Simulation summary

According to r2SCAN, Sn2Pd3Ni3 (P2_1/m, #11) (+1.5% shear, axes [001] and [010]) has a D(E) averaged from about 0.4 eV below to about 0.4 eV above EF of 0.657 states/eV per atom, a ΔE vs. the undeformed cell of 0.631 meV atom⁻¹ and a σ_shear of 0.925 GPa.